1. gaseous Zn(iPr), name: isopropylzinc: binary-encounter-Bethe (BEB) theory on G0W0 levels//ωB97X-D3(BJ) (remark: not checked against measurements) position of the maximum in the electron ionisation cross-section 74 eV
2. Si, gold-oxygen pair (Au_Si–O_i), net spin 1 μB at charge 0 and 0 μB at charge -1: DD-r²SCAN E(-/0) - E_VBM 0.71 eV, E_CBM - E(-/0) 0.43 eV
3. orthorhombic (Pca2_1) HfO2(001) ferroelectric capacitor with Ti-terminated TiN(111) electrodes at zero bias, 8 cation planes thick, rock-salt TiN strained to fit the film, abrupt single-domain model, polarization counted from cubic fluorite, with 1 O added for each outermost cation at its top interface, polarized toward the top interface: LDA on r²SCAN+rVV10 geometries (remark: not checked against measurements; includes any change in the interface's reconstruction) uncorrected change in energy on oxygen uptake by the stoichiometric interface, with O2 at 0 K as reference -5.69 eV per O added
4. a-GaZnO (Ga:Zn = 5:1), O atom (neighbours Ga at 1.82 Å (which has 4 O), Ga at 1.95 Å (5 O), Ga at 1.96 Å (4 O); 3.38 Å from the defect) at an O vacancy holding one H (charge -1; as H on metal; the missing O was bonded to 2 Ga and 1 Zn; nearest metals Ga at 1.6 Å, Ga at 1.6 Å, Zn at 2.3 Å, Ga at 2.9 Å and Ga at 3.1 Å): LAK on r²SCAN geometries (remark: such values missed their lab check; a learned potential made the glass; metals trap two of the electrons) ¹⁷O quadrupolar coupling constant C_Q 5.30 MHz, quadrupolar asymmetry 0.30
5. clean Ru(0001), surface Ru atom (bonded to 9 Ru, and to O of the adsorbate; 0.1 Å above the adsorbate-free surface's top heavy atom; one of 3 alike) beside intact adsorbed Hf(OEt)4, coverage 0.63 per nm²: PBEsol ΔSCF on r²SCAN+rVV10 geometries (remark: its lab check passed, but had no case like this) BE(Ru 3d5/2) relative to the Fermi edge with single-line experimental calibration 279.89 eV, binding energy offset of the ruthenium 3d5/2 photoemission peak from the substrate's own peak -0.10 eV
6. O dangling bond (backed by one Si) near the interface of amorphous SiO2 on monolayer MoS2, 1.1 Å into the amorphous SiO2 from interface 1: r²SCAN+rVV10 (remark: one site in one model; shallow levels aren't counted; a charge that is stable in HSE06 wasn't tried in r2SCAN) lowest-energy charge state throughout the monolayer MoS2 gap -1 e
7. SiH4(ads) → SiH3(ads) + H(ads) on Mo3Si(110) (Si termination, Br precoverage 7.4 nm⁻²), 1.35 nm² cell: r²SCAN+rVV10//rev-vdW-DF2 (remark: the same calculation in rev-vdW-DF2 missed its lab check on clean surfaces' barriers) activation barrier relative to the adsorbed reactant 0.64 eV, transition-state energy referenced to the vapor-phase reactant 0.45 eV
8. AlN, yttrium-vacancy pair (YAl–VN), charge 0, spin 1/2, about Cs symmetry, nucleus: N with 4 Al at 1.92 to 1.93 Å and 1 Y at 2.85 Å, 2.85 Å from the atom with the most spin: DD-PBE0 on HSE06 geometries ¹⁴N isotropic hyperfine coupling constant 22.1 MHz, ¹⁴N anisotropic hyperfine constant b (A∥ = a + 2b) 2.32 MHz, ¹⁴N nuclear quadrupole coupling constant 0.34 MHz, Voronoi spin population of the atom 0.054 electrons
9. H2 on Al-terminated Al3Ta(110) with 17.2 preadsorbed Al atoms per nm², 1.4 nm² cell: r²SCAN+rVV10//rev-vdW-DF2 (remark: the same calculation in rev-vdW-DF2 missed its lab check on clean surfaces; a stray imaginary mode, so a lower structure may lie near) adsorption energy (negative values indicate binding) -0.03 eV, adsorption energy penalty vs. the clean surface (positive = weaker binding) 0.02 eV
10. the reaction CH3CHCH2* → CH2CHCH2* + H* on Pt(111): harmonic transition-state theory on RPBE//rev-vdW-DF2 log10 k_fwd (s⁻¹) at 200 °C 3.3, log10 k_fwd (s⁻¹) at 300 °C 4.9, log10 k_fwd (s⁻¹) at 400 °C 6.0, common logarithm of the rate constant of the back reaction in s⁻¹ per site, at 300 °C and unit coverages 5.1, log10 of the probability of reaction per surface impingement from the gas at 300 °C -8.9
11. GaN(0001) with 0.75 ML Cl (relative to top-layer Ga), ligand transfer Cl* + Al(CH3)3 → CH3* + AlCl(CH3)2, which hands CH3 to a top Ga atom (originally bonded to 3 N and 2 Cl), 1.05 nm² cell: r²SCAN+rVV10 (remark: the polar slab has an unscreened field) zero-point energy correction to the pre-reaction adsorption energy 0.1 eV
12. NbSi2 [P6_222, #180]: DFT-r2SCAN average Bader charge of Nb 0.90 e, average Bader charge of Si -0.45 e
13. amorphous In-Ga-Zn-O (In:Ga:Zn = 5:1:6), O atom (bonded to 3 In and 1 Zn; 3.25 Å from the defect) at an O vacancy with one H 2.7 Å away (charge -1; as H on metal; the missing O was bonded to 2 In and 2 Zn; the metals nearest to the vacant site are In at 1.7 Å, Zn at 1.9 Å, In at 2.0 Å, Zn at 2.7 Å and Ga at 3.6 Å): DFT-r2SCAN (remark: not checked against measurements; a learned potential made the glass; it may ionize in a larger cell; metals trap two of the electrons, and in HSE06 such forms are almost never as stable as charge +1; without the cell's charged background, about 0.2 eV higher per unit of positive charge; with the core hole its sign may differ) O 1s binding energy shift in the initial-state approximation, relative to the O mean in the pristine film 0.11 eV, initial-state O 1s core-level shift (CLS) from the same atom's binding energy in the pristine structure -0.25 eV
14. cuprite (Cu2O), interstitial hydrogen (H_i), net spin 0 μB at charge +1 and 1 μB at charge 0, in a metastable form at charge 0: DD-r²SCAN (remark: one vibration describes it poorly; from an extrapolated curve; such values missed their lab check) Huang–Rhys factor on the q = 0 potential energy surface, starting from the q = +1 structure 60
15. gas-phase exchange Al(C2H5)2(CH3) + Al(CH3)3 = 2 Al(C2H5)(CH3)2: ωB97X-D3(BJ) ΔSr(T = 298 K, P = 1 bar) 14.2 J/(mol K), ΔZPVE from reactants to products 0.2 kJ/mol
16. single Al adatom at an A-type step on Al(111) with Ti in every other edge site: transition-state theory on r²SCAN+rVV10 with PBEsol's prefactor (remark: this method missed its lab check on barriers; probably depends on the cell's size; the slab's magnetism may be an artefact; the added element's arrangement is assumed; only a scale, as the barrier is under 3 kT) k_terrace per path for hopping (T = 250 °C) 4e+11 s⁻¹, k_terrace per path for hopping (T = 400 °C) 7.7e+11 s⁻¹